Within DFT (PBEsol), the (11-20) surface of GaAlN2 (P3m1) (7.9 Å film) is found to have a surface energy per unit area of 2.14 J/m².

GeSi$_2$N$_4$ (010) (P2$_1$/m, monoclinic) (slab thickness = 5.9 Å) was studied in PBE+D3 (remark: doubtful: it includes the strain energy of another functional's geometry), where its surface energy per unit area equals 2.61 J/m².

Within DFT (PBE), TiGeSi (110) (F222, orthorhombic) (slab thickness = 6.4 Å) is found to have a surface energy per unit area of 1.50 J/m².

MoTaCN (11-20) (P3m1, trigonal) (slab thickness = 8.8 Å) was studied in PET-MAD-S 1.6 (machine-learned potential), where its surface energy per unit area equals 2.43 J/m².